Calculated properties

ωB97X-D3(BJ) gives the gas-phase reaction MoOF4 + N2H4 → MoO(NH2NH)F3 + HF an activation entropy at 298 K and 1 bar (from separated reactants, singlet path) of -178.1 J/(mol K) and a zero-point contribution to the activation enthalpy (from separated reactants, singlet path) of -2.0 kJ/mol.
ωB97X-D3(BJ) predicts that the gas-phase reaction NH3 + cyclo[NHSiH2NHSiH2] → NH2SiH2NHSiH2NH2 (second reactant: a molecular model of a silazane ring of two Si; surface modeled: silicon nitride) (remark: a structure keeps a stray imaginary mode) has an activation entropy at 298 K and 1 bar (from separated reactants, singlet path) of -149.2 J/(mol K) and a zero-point contribution to the activation enthalpy (from separated reactants, singlet path) of 2.6 kJ/mol.
ωB97X-D3(BJ) predicts that the gas-phase reaction SiCl(CH3)3 + Si(OOH)(OSiH3)3 → Si(CH3)3(OOSi(OSiH3)3) + HCl (second reactant: a molecular model of a hydroperoxide; surface modeled: silica) has an activation entropy at 298 K and 1 bar (from separated reactants, singlet path) of -195.2 J/(mol K) and a zero-point contribution to the activation enthalpy (from separated reactants, singlet path) of 3.7 kJ/mol.
ωB97X-D3(BJ) predicts that the gas-phase reaction Mo(cyclo[CH2CHCHCHCHCHCH])(CO)2 + B(OH)(OSiH3)2 → MoH(cyclo[CH2CHCHCHCHCHCH])(OB(OSiH3)2)(CO)2 (second reactant: a molecular model of boron's hydroxyl; surface modeled: silica) has an activation entropy at 298 K and 1 bar (from separated reactants, singlet path) of -195.1 J/(mol K) and a zero-point contribution to the activation enthalpy (from separated reactants, singlet path) of -9.1 kJ/mol.